| crystal | system | theory | remark | quadrupole coupling C_Q of ⁶⁷Zn [MHz] | field-gradient asymmetry η |
|---|---|---|---|---|---|
| reduced-density amorphous InGaZnO4 (ρ = 4.75 g cm⁻³) | Zn atom (bonded to 3 O at 1.87 to 1.89 Å), defect-free, melt-quenched sample 8 | r²SCAN | such values missed their lab check; a learned potential made the glass | 54.2 | 0.14 |